First-principles data

Experiment gives unstrained SiC (alpha, wurtzite, P63mc) an electron mass of 0.6 m_e (300 K).
Q: What does PBEsol give for 27R-silicon carbide (+1% uniaxial strain along [1-100])?
A: The electron effective mass is 0.39 m_e.